## Al-for-Mo substitution at the coincidence interface of Si-terminated 3C-SiC(111) on tetragonal MoSi2(110), interfacial solute density of one atom per 0.71 nm², 4:9 surface cells in coincidence at 0.1°, SiC side strained by -2% and -2.3%
r²SCAN results
remark: not checked against measurements; an idealized interface, with no sites tried inside the SiC; includes a transfer of charge that parted faces wouldn't have
free-surface segregation energy E_seg^FS (solute on the SiC fracture surface, referenced to a substitutional site in bulk MoSi2, negative if bound): -3.34 eV